We ran LDA on ReSSe [P-3m1, no. 164] and found that its density of states within about 0.2 eV of the Fermi energy is 0.562 states/eV per atom.
When a (110) film of NaBi (about 7 Å thick ({100} on the underlying cubic axes), with Li for the outermost Na) is calculated with PBE (remark: doubtful), the density of states within about 0.2 eV of the Fermi energy is 0.923 states/eV per atom.
When VSnS4 [P2/m, no. 10] is calculated with LDA (remark: doubtful: the cell's symmetry or starting geometry may have kept it from a lower structure), the density of states within about 0.2 eV of the Fermi energy is 0.496 states/eV per atom and the spin polarisation of the electronic states near the Fermi level is 30.78 %.
When TiRh [P-6m2] is calculated with revPBE, the density of states within about 0.2 eV of the Fermi energy is 1.455 states/eV per atom and the average band velocity magnitude at E_F is 2.670 10⁵ m/s.